LAK ΔSCF on r²SCAN geometries run on low-density a-InGaZnO4 (ρ = 5.24 g/cm³), Zn atom (neighbours O at 1.89, 1.92, 2.05 and 2.08 Å; nearest metal In at 2.92 Å; 2.36 Å from the defect) at interstitial H (charge +1; as a hydroxyl; nearest metals Zn at 2.4 Å, In at 2.5 Å, In at 2.7 Å, In at 2.7 Å and Zn at 3.6 Å) (remark: not checked against measurements; a learned potential made the glass; without the cell's charged background, about 0.2 eV higher per unit of positive charge) finished: Zn 2p BE shift vs. mean Zn BE of the defect-free film = -0.01 eV